At the r²SCAN level, an O atom (bonded to 1 In, 1 Ga and 1 Zn; 3.06 Å from the defect) at an O vacancy (charge 0; the missing O was bonded to 2 In and 1 Ga; nearest metals Ga at 1.4 Å, In at 2.0 Å, In at 2.0 Å, Ga at 3.1 Å and Zn at 3.1 Å) in low-density non-crystalline InGaZnO4 (mass density 4.75 g/cm³) (remark: such values missed their lab check; a learned potential made the glass) shows a ¹⁷O quadrupole coupling constant (C_Q) of 5.46 MHz and a quadrupolar asymmetry parameter η_Q of 0.17. At the LAK on r²SCAN geometries level, an O atom (bonded to 3 In; 3.71 Å from the defect) at interstitial H (charge -1; as a hydroxyl; nearest metals In at 2.4 Å, In at 2.6 Å, In at 2.6 Å, In at 2.9 Å and In at 2.9 Å) in amorphous In2O3 (remark: such values missed their lab check; a learned potential made the glass; it may ionize in a larger cell; metals trap two of the electrons, and in HSE06 such forms are almost never as stable as charge +1; includes a lasting rearrangement of the glass) shows a ¹⁷O quadrupole coupling constant (C_Q) of 4.92 MHz. At the LAK on r²SCAN geometries level, an O atom (bonded to 2 In and 2 Ga; 3.74 Å from the defect) at interstitial H (charge -1; as a hydroxyl; nearest metals In at 2.4 Å, Ga at 2.6 Å, In at 2.6 Å, In at 2.7 Å and In at 2.8 Å) in amorphous oxide of In and Ga in the atomic ratio 3:1 (remark: such values missed their lab check; a learned potential made the glass; it may ionize in a larger cell; metals trap two of the electrons, and in HSE06 such forms are almost never as stable as charge +1) shows a ¹⁷O quadrupole coupling constant (C_Q) of -3.96 MHz. According to r²SCAN, an O atom (bonded to 2 In and 2 Zn; 3.37 Å from the defect) at an O vacancy holding two H (charge +2; as one H on metal and a hydroxyl; the missing O was bonded to 1 In and 2 Zn; nearest metals Zn at 1.7 Å, In at 2.1 Å, Zn at 2.5 Å, In at 3.4 Å and In at 3.5 Å) in amorphous oxide of In and Zn in the atomic ratio 2:1 (remark: such values missed their lab check; a learned potential made the glass) has a ¹⁷O quadrupole coupling constant (C_Q) of 1.79 MHz and a quadrupolar asymmetry parameter η_Q of 0.52. According to HSE06 on r²SCAN geometries, an O atom (bonded to 2 In, 1 Ga and 1 Zn; 3.32 Å from the defect) at interstitial H (charge -1; as a hydroxyl; nearest metals In at 2.3 Å, Ga at 2.5 Å, Ga at 2.6 Å, Ga at 2.7 Å and Zn at 3.0 Å) in In-Ga-Zn oxide (amorphous, 2:3:1 metal atomic ratio) (remark: such values missed their lab check; a learned potential made the glass; metals trap two of the electrons, and in HSE06 such forms are almost never as stable as charge +1; includes a lasting rearrangement of the glass) has a ¹⁷O quadrupole coupling constant (C_Q) of 3.79 MHz. According to LAK on r²SCAN geometries, an O atom (bonded to 1 Ga and 3 Zn; 3.82 Å from the defect) at an O vacancy (charge +2; the missing O was bonded to 1 Ga and 3 Zn; nearest metals Zn at 2.3 Å, Zn at 2.4 Å, Zn at 2.7 Å, Ga at 3.0 Å and Ga at 3.5 Å) in amorphous oxide of Ga and Zn in the atomic ratio 1:2 (remark: such values missed their lab check; a learned potential made the glass) has a ¹⁷O quadrupole coupling constant (C_Q) of -1.99 MHz. According to r²SCAN, an O atom (bonded to 2 In and 1 Ga; 3.02 Å from the defect) at an O vacancy holding one H (charge -1; as H on metal; the missing O was bonded to 3 In and 1 Ga; nearest metals Ga at 1.5 Å, In at 2.4 Å, In at 2.4 Å, In at 2.5 Å and Ga at 3.6 Å) in amorphous oxide of In and Ga in the atomic ratio 1:1 (remark: such values missed their lab check; a learned potential made the glass; it may ionize in a larger cell; metals trap two of the electrons, and in HSE06 such forms are almost never as stable as charge +1) has a ¹⁷O quadrupole coupling constant (C_Q) of 1.82 MHz and a quadrupolar asymmetry parameter η_Q of 0.37. According to r²SCAN, an O atom (bonded to 1 In and 3 Zn; 3.46 Å from the defect) at an O vacancy with one H 2.3 Å away (charge -1; as H on metal; the missing O was bonded to 1 Ga and 3 Zn; the metals nearest to the vacant site are Ga at 1.5 Å, Zn at 1.7 Å, Zn at 1.7 Å, Zn at 2.6 Å and In at 3.4 Å) in In-Ga-Zn oxide (amorphous, 1:3:6 metal atomic ratio) (remark: such values missed their lab check; a learned potential made the glass; metals trap two of the electrons, and in HSE06 such forms are almost never as stable as charge +1) has a ¹⁷O quadrupole coupling constant (C_Q) of -2.14 MHz and a quadrupolar asymmetry parameter η_Q of 0.35. According to r²SCAN, an O atom (bonded to 2 In and 2 Zn; 2.84 Å from the defect) at interstitial H (charge -1; as H on metal; nearest metals In at 1.9 Å, In at 2.2 Å, Ga at 2.8 Å, Zn at 2.9 Å and In at 2.9 Å) in In-Ga-Zn oxide (amorphous, 3:1:1 metal atomic ratio) (remark: such values missed their lab check; a learned potential made the glass; usually not the lowest form at this charge) has a ¹⁷O quadrupole coupling constant (C_Q) of -1.62 MHz and a quadrupolar asymmetry parameter η_Q of 0.48. According to LAK on r²SCAN geometries, an O atom (bonded to 2 In and 1 Ga; 2.13 Å from the defect) at an O vacancy with two H 3.5 and 4.1 Å away (charge 0; as two H on metals; the missing O was bonded to 1 In and 2 Ga; the metals nearest to the vacant site are Ga at 2.0 Å, In at 2.0 Å, Ga at 2.3 Å, In at 3.0 Å and In at 3.5 Å) in amorphous oxide of In and Ga in the atomic ratio 1:2 (remark: such values missed their lab check; a learned potential made the glass) has a ¹⁷O quadrupole coupling constant (C_Q) of 5.72 MHz. According to HSE06 on r²SCAN geometries, an O atom (bonded to 4 Zn; 3.52 Å from the defect) at an O vacancy with one H 2.9 Å away (charge -1; as H on metal; the missing O was bonded to 4 Zn; the metals nearest to the vacant site are Zn at 1.1 Å, Zn at 1.6 Å, Zn at 2.2 Å, Zn at 3.2 Å and Zn at 3.3 Å) in In-Ga-Zn oxide (amorphous, 1:1:4 metal atomic ratio) (remark: such values missed their lab check; a learned potential made the glass; metals trap two of the electrons, and in HSE06 such forms are almost never as stable as charge +1; includes a lasting rearrangement of the glass) has a ¹⁷O quadrupole coupling constant (C_Q) of 4.05 MHz. At the HSE06 on r²SCAN geometries level, an O atom (bonded to 2 Ga and 1 Zn; 2.81 Å from the defect) at interstitial H (charge +1; as a hydroxyl; nearest metals Ga at 2.3 Å, Ga at 2.4 Å, Ga at 2.7 Å, Ga at 3.0 Å and Ga at 3.0 Å) in In-Ga-Zn oxide (amorphous, 1:4:1 metal atomic ratio) (remark: such values missed their lab check; a learned potential made the glass) shows a ¹⁷O quadrupole coupling constant (C_Q) of 4.00 MHz. At the HSE06 on r²SCAN geometries level, an O atom (bonded to 1 In and 3 Zn; 3.22 Å from the defect) at an O vacancy holding one H (charge -1; as H on metal; the missing O was bonded to 2 In, 1 Ga and 1 Zn; nearest metals Zn at 1.9 Å, In at 2.3 Å, In at 2.3 Å, Ga at 2.5 Å and In at 3.4 Å) in In-Ga-Zn oxide (amorphous, 1:2:1 metal atomic ratio) (remark: such values missed their lab check; a learned potential made the glass; it may ionize in a larger cell; metals trap two of the electrons, and in HSE06 such forms are almost never as stable as charge +1) shows a ¹⁷O quadrupole coupling constant (C_Q) of -2.31 MHz. According to r²SCAN, an O atom (bonded to 2 In, 1 Ga and 1 Zn; 3.36 Å from the defect) at interstitial H (charge +1; as a hydroxyl; nearest metals Ga at 2.4 Å, Zn at 2.4 Å, Zn at 2.6 Å, In at 2.6 Å and In at 2.7 Å) in amorphous In-Ga-Zn oxide (In:Ga:Zn = 3:2:1) (remark: such values missed their lab check; a learned potential made the glass; the sign means little, as η is near 1) has a ¹⁷O quadrupole coupling constant (C_Q) of 3.25 MHz and a quadrupolar asymmetry parameter η_Q of 0.94. According to LAK on r²SCAN geometries, an O atom (bonded to 2 In and 1 Ga; 3.00 Å from the defect) at an O vacancy (charge +2; the missing O was bonded to 1 In and 2 Ga; nearest metals Ga at 2.4 Å, In at 2.5 Å, Ga at 2.5 Å, Zn at 2.9 Å and Zn at 3.3 Å) in In-Ga-Zn oxide (amorphous, 1:3:2 metal atomic ratio) (remark: such values missed their lab check; a learned potential made the glass) has a ¹⁷O quadrupole coupling constant (C_Q) of 5.67 MHz. According to r²SCAN, an O atom (bonded to 2 In and 1 Zn at 1.96 to 2.14 Å) in amorphous In-Ga-Zn oxide (In:Ga:Zn = 5:1:3) (defect-free, quenched sample 6) (remark: such values missed their lab check; a learned potential made the glass) has a ¹⁷O quadrupole coupling constant (C_Q) of 4.02 MHz and a quadrupolar asymmetry parameter η_Q of 0.32. At the HSE06 on r²SCAN geometries level, an O atom (bonded to 2 Ga and 1 Zn at 1.81 to 2.03 Å) in amorphous Ga-Zn oxide (Ga:Zn = 2:1) (defect-free, quenched sample 7) (remark: such values missed their lab check; a learned potential made the glass) shows a ¹⁷O quadrupole coupling constant (C_Q) of -4.59 MHz. At the r²SCAN level, an O atom (bonded to 2 In and 1 Ga; to 3 In and 1 Ga without the defect; 3.93 Å from the defect) at an O vacancy holding one H (charge -1; as H on metal; the missing O was bonded to 2 In, 1 Ga and 1 Zn; nearest metals In at 2.0 Å, In at 2.2 Å, Zn at 2.5 Å, Ga at 3.0 Å and Zn at 3.1 Å) in amorphous In-Ga-Zn oxide (In:Ga:Zn = 2:1:3) (remark: such values missed their lab check; a learned potential made the glass; metals trap two of the electrons, and in HSE06 such forms are almost never as stable as charge +1) shows a ¹⁷O quadrupole coupling constant (C_Q) of 4.03 MHz and a quadrupolar asymmetry parameter η_Q of 0.45. At the LAK on r²SCAN geometries level, an O atom (bonded to 1 In and 3 Zn; 3.20 Å from the defect) at an O vacancy (charge 0; the missing O was bonded to 1 In and 2 Zn; nearest metals In at 1.3 Å, Zn at 1.7 Å, Zn at 2.7 Å, Zn at 2.8 Å and Zn at 3.2 Å) in In-Ga-Zn oxide (amorphous, 5:1:6 metal atomic ratio) (remark: such values missed their lab check; a learned potential made the glass; includes a lasting rearrangement of the glass) shows a ¹⁷O quadrupole coupling constant (C_Q) of 2.16 MHz. According to r²SCAN, an O atom (bonded to 3 Ga; 3.23 Å from the defect) at an O vacancy (charge +2; the missing O was bonded to 1 In and 2 Ga; nearest metals Ga at 2.2 Å, In at 2.3 Å, Ga at 2.7 Å, Ga at 2.9 Å and Ga at 3.3 Å) in amorphous oxide of In and Ga in the atomic ratio 1:5 (remark: such values missed their lab check; a learned potential made the glass) has a ¹⁷O quadrupole coupling constant (C_Q) of 4.10 MHz and a quadrupolar asymmetry parameter η_Q of 0.32. According to r²SCAN, an O atom (bonded to 2 Ga and 2 Zn at 1.83 to 2.35 Å) in amorphous oxide of Ga and Zn in the atomic ratio 1:1 (pristine structure from quench run 8) (remark: such values missed their lab check; a learned potential made the glass) has a ¹⁷O quadrupole coupling constant (C_Q) of -2.74 MHz and a quadrupolar asymmetry parameter η_Q of 0.66. According to HSE06 on r²SCAN geometries, an O atom (bonded to 3 In and 1 Zn; 2.47 Å from the defect) at an O vacancy holding one H (charge -1; as H on metal; the missing O was bonded to 1 In and 2 Zn; nearest metals Zn at 1.7 Å, In at 1.9 Å, Zn at 2.0 Å, Zn at 3.1 Å and Zn at 3.4 Å) in amorphous In-Zn oxide (In:Zn = 1:1) (remark: such values missed their lab check; a learned potential made the glass; it may ionize in a larger cell; metals trap two of the electrons, and in HSE06 such forms are almost never as stable as charge +1) has a ¹⁷O quadrupole coupling constant (C_Q) of -4.04 MHz. At the r²SCAN level, an O atom (bonded to 1 In, 1 Ga and 1 Zn; 2.75 Å from the defect) at an O vacancy with one H 3.5 Å away (charge -1; as H on metal; the missing O was bonded to 3 In and 1 Zn; the metals nearest to the vacant site are In at 1.9 Å, In at 2.2 Å, In at 2.2 Å, In at 2.4 Å and Zn at 2.9 Å) in amorphous In-Ga-Zn oxide (In:Ga:Zn = 4:2:3) (remark: such values missed their lab check; a learned potential made the glass; it may ionize in a larger cell; metals trap two of the electrons, and in HSE06 such forms are almost never as stable as charge +1) shows a ¹⁷O quadrupole coupling constant (C_Q) of 4.81 MHz and a quadrupolar asymmetry parameter η_Q of 0.44. At the HSE06 on r²SCAN geometries level, an O atom (bonded to 3 In; 3.82 Å from the defect) at an O vacancy with one H 4.0 Å away (charge -1; as H on metal; the missing O was bonded to 2 In and 2 Zn; the metals nearest to the vacant site are In at 1.3 Å, In at 1.7 Å, In at 2.8 Å, Zn at 3.8 Å and Ga at 3.8 Å) in amorphous In-Ga-Zn oxide (In:Ga:Zn = 3:1:2) (remark: such values missed their lab check; a learned potential made the glass; metals trap two of the electrons, and in HSE06 such forms are almost never as stable as charge +1) shows a ¹⁷O quadrupole coupling constant (C_Q) of 5.10 MHz. At the r²SCAN level, an O atom (bonded to 4 Zn at 1.96 to 2.03 Å) in amorphous oxide of Ga and Zn in the atomic ratio 1:5 (pristine structure from quench run 4) (remark: such values missed their lab check; a learned potential made the glass) shows a ¹⁷O quadrupole coupling constant (C_Q) of 3.40 MHz and a quadrupolar asymmetry parameter η_Q of 0.41. At the HSE06 on r²SCAN geometries level, an O atom (bonded to 2 In and 1 Ga at 1.83 to 2.22 Å) in amorphous In-Ga-Zn oxide (In:Ga:Zn = 2:1:2) (defect-free, quenched sample 5) (remark: such values missed their lab check; a learned potential made the glass) shows a ¹⁷O quadrupole coupling constant (C_Q) of 5.09 MHz. According to HSE06 on r²SCAN geometries, an O atom (bonded to 2 Ga and 1 Zn at 1.82 to 2.00 Å) in amorphous oxide of Ga and Zn in the atomic ratio 5:1 (pristine structure from quench run 6) (remark: such values missed their lab check; a learned potential made the glass) has a ¹⁷O quadrupole coupling constant (C_Q) of 5.99 MHz. According to LAK on r²SCAN geometries, an O atom (bonded to 3 Zn; to 4 Zn without the defect; 2.99 Å from the defect) at an O vacancy holding one H (charge -1; as H on metal; the missing O was bonded to 4 Zn; nearest metals Zn at 1.9 Å, Zn at 1.9 Å, Zn at 2.0 Å, Zn at 2.5 Å and In at 3.0 Å) in amorphous oxide of In and Zn in the atomic ratio 1:5 (remark: such values missed their lab check; a learned potential made the glass; it may ionize in a larger cell; metals trap two of the electrons, and in HSE06 such forms are almost never as stable as charge +1) has a ¹⁷O quadrupole coupling constant (C_Q) of 1.77 MHz. According to r²SCAN, an O atom (bonded to 1 In and 4 Zn; to 1 In and 3 Zn without the defect; 2.58 Å from the defect) at interstitial H (charge -1; as H on metal; nearest metals Zn at 1.6 Å, In at 1.8 Å, Zn at 2.4 Å, Zn at 2.9 Å and Zn at 3.1 Å) in amorphous oxide of In and Zn in the atomic ratio 1:2 (remark: such values missed their lab check; a learned potential made the glass; usually not the lowest form at this charge) has a ¹⁷O quadrupole coupling constant (C_Q) of -1.26 MHz and a quadrupolar asymmetry parameter η_Q of 0.21. At the r²SCAN level, an O atom (bonded to 2 In, 1 Ga and 1 Zn at 1.89 to 2.36 Å) in amorphous In-Ga-Zn oxide (In:Ga:Zn = 4:1:1) (defect-free, quenched sample 6) (remark: such values missed their lab check; a learned potential made the glass) shows a ¹⁷O quadrupole coupling constant (C_Q) of 2.46 MHz and a quadrupolar asymmetry parameter η_Q of 0.37. At the LAK on r²SCAN geometries level, an O atom (bonded to 3 In and 1 Zn; 3.41 Å from the defect) at interstitial H (charge -1; as a hydroxyl; nearest metals Zn at 2.2 Å, In at 2.3 Å, In at 2.6 Å, In at 2.8 Å and In at 3.4 Å) in amorphous oxide of In and Zn in the atomic ratio 5:1 (remark: such values missed their lab check; a learned potential made the glass; it may ionize in a larger cell; metals trap two of the electrons, and in HSE06 such forms are almost never as stable as charge +1) shows a ¹⁷O quadrupole coupling constant (C_Q) of 2.19 MHz. According to LAK on r²SCAN geometries, an O atom (bonded to 1 In, 1 Ga and 2 Zn; 3.48 Å from the defect) at interstitial H (charge -1; as a hydroxyl; nearest metals Zn at 2.5 Å, Zn at 2.5 Å, Zn at 2.7 Å, Ga at 2.8 Å and In at 3.1 Å) in In-Ga-Zn oxide (amorphous, 1:1:2 metal atomic ratio) (remark: such values missed their lab check; a learned potential made the glass; it may ionize in a larger cell; metals trap two of the electrons, and in HSE06 such forms are almost never as stable as charge +1; includes a lasting rearrangement of the glass) has a ¹⁷O quadrupole coupling constant (C_Q) of 3.50 MHz.